DFT results

1. (0001)-oriented α-Al2O3 with a hydroxylated surface (15.3 bridging OH sites/nm²), band of the C-C stretch of CH3 bonded to C (mixed with the bend of OH bonded to two Al; twist of CH2 bonded to C and Ru; the higher in wavenumber of 2 such; one mode per cell) at the reacting site after the step Ru(dmbd)(CO)3 → Ru(dmbd)(CO)2* + CO (dmbd = 2,3-dimethylbutadiene), in-plane cell area of 1.4 nm²: rev-vdW-DF2 (remark: such values missed their lab check in r2SCAN+rVV10; the product may have lower forms) harmonic vibrational wavenumber ν̃ 903 1/cm
2. amorphous form of Ga2O3, Ga atom (bonded to 4 O; 3.86 Å from the defect) at interstitial H (charge -1; as H on metal; nearest metals Ga at 1.5 Å, Ga at 2.6 Å, Ga at 3.4 Å, Ga at 3.4 Å and Ga at 3.5 Å): r2SCAN (remark: not checked against measurements; a learned potential made the glass; usually not the lowest form at this charge; without the cell's charged background, about 0.2 eV higher per unit of positive charge; with the core hole its sign may differ) initial-state chemical shift of the Ga 1s binding energy from its mean in the defect-free film -0.26 eV, initial-state Ga 1s core-level binding energy shift relative to the same atom in the defect-free structure -0.03 eV
3. H2F3⁻-mediated Si–N bond scission in the SiCN model cluster Si(CH3)2(NH2)-NHSiH3 in water, explicit solvation by 3 further H2O, 1 mol dm⁻³ etchant, by an associative mechanism: PBE0-D3(BJ)/SMD//B3LYP-D4 (remark: this method missed its lab check; in ωB97M-V/SMD it lies below a neighboring minimum, so is no barrier from that side) Gibbs free energy of the fourth transition state (Si-N bond cleavage) relative to the separated reactants at 25 °C -3.7 kJ/mol
4. amorphous ternary oxide containing indium and gallium in a mole ratio of 1 to 1, Ga atom (bonded to 4 O; 2.95 Å from the defect) at an O vacancy holding two H (charge 0; as two H on metals; the missing O was bonded to 2 In and 1 Ga; nearest metals Ga at 1.7 Å, In at 2.2 Å, In at 2.2 Å, In at 3.6 Å and Ga at 3.7 Å): r2SCAN (remark: not checked against measurements; a learned potential made the glass; with the core hole its sign may differ) initial-state chemical shift of the Ga 1s binding energy from its mean in the defect-free film 0.26 eV, initial-state Ga 1s core-level binding energy shift relative to the same atom in the defect-free structure 0.05 eV
5. reaction SiH3Cl* → SiH2Cl* + H* on Si-terminated MnP-type RhSi(011) (axes b < a < c) precovered with 4.4 PF3 per nm², in-plane cell area 1.58 nm²: r2SCAN+rVV10//rev-vdW-DF2 (remark: not checked against measurements; an adsorbed state may be short-lived) ΔE of reaction with adsorbates at infinite separation -0.80 eV
6. MgZnO2 (Pmc2₁) with 3.12% Cl substitution for O (1.3×10²¹ cm⁻³), ordered alloy, periodic array of neutral dopants, site beside 2 Mg and 2 Zn, at the undoped r2SCAN lattice, site symmetry m, no spin-orbit coupling: LAK on r2SCAN geometries (remark: not checked against measurements; another form is close in energy, and other methods may prefer it) dopant-induced VB edge shift (host-core reference) -0.048 eV, unfolded weight at the valence band edge E_v 92 %, VBM weight on Cl 0.3 %, host-core-aligned shift of the conduction band minimum (CBM) with doping 0.025 eV, spectral weight retained by the conduction band edge 98 %, chlorine character of the conduction band edge 1.5 %
7. (0001) face of ruthenium with 25% of its hcp hollows filled by oxygen in a 2×2 superstructure, C atom (bonded to 2 H and 2 F) of intact adsorbed CH2F2, θ = 0.99 nm⁻²: PBEsol ΔSCF on r2SCAN+rVV10 geometries (remark: its lab check passed, but had no case like this) C 1s binding energy (referenced to the Fermi level, calibrated to one measured line) 288.96 eV
8. orthorhombic In1 Pd2 (#62), single-crystalline, (110) top surface, in-plane current with I ⟂ [1-10], specularity parameter p = 0 at all surfaces: r2SCAN + a Boltzmann size-effect model (remark: not checked against measurements; its bulk resistivity comes from a calculation that missed its lab check) 295 K resistivity of a square nanowire, 5 nm × 5 nm cross-section 19.9 μΩ-cm, 295 K resistivity of a square nanowire, 10 nm × 10 nm cross-section 13.6 μΩ-cm, 295 K resistivity of a square nanowire, 20 nm × 20 nm cross-section 10.3 μΩ-cm
9. fluorinated bixbyite-type Y2O3(111) with 3.1 F atoms/nm² in bridge sites, O atom (in ClMoO2; bonded to Mo, and to Y of the surface) of reacted MoO2Cl2 (split into ClMoO2 (on O and Y) and Cl (on Y)), θ = 0.52 nm⁻²: r2SCAN ΔSCF on r2SCAN+rVV10 geometries (remark: its lab check passed, but had no case like this; other products may be lower) initial-state O 1s chemical shift referenced to the substrate signal 2.43 eV
10. amorphous InGaZnO_x (In/Ga/Zn molar ratio 2/3/1), Zn atom (bonded to 5 O; 3.94 Å from the defect) at an O vacancy holding one H (charge +1; as H on metal; the missing O was bonded to 1 In, 2 Ga and 1 Zn; nearest metals Ga at 2.0 Å, Zn at 2.1 Å, In at 2.3 Å, Ga at 2.4 Å and Ga at 3.4 Å): LAK on r2SCAN geometries (remark: such values missed their lab check; a learned potential made the glass; includes a lasting rearrangement of the glass) QCC C_Q for Zn-67 20.7 MHz
11. otherwise H-terminated Ge(001)-(2×1), reaction SiH2Cl2(g) → SiH2Cl* + Cl* (dissociative adsorption; SiH2Cl goes to the Ge atom and Cl to the B atom) at the two atoms of one dimer (bare Ge and bare B), A = 2.56 nm² per surface cell: r2SCAN+rVV10 (remark: not checked against measurements) E_ads of the unreacted molecule (negative = bound) -0.38 eV
12. the aqueous cleavage of the Si-O bond of Si(OH)F2-OSiH3 (a cluster model of SiO2) by water, 2 further explicit waters, in pure water, associative path: ωB97M-V/C-PCM//B3LYP-D4 (remark: this method missed its lab check) Gibbs free energy change from the separated reactants to the product complex at 25 °C 19.0 kJ/mol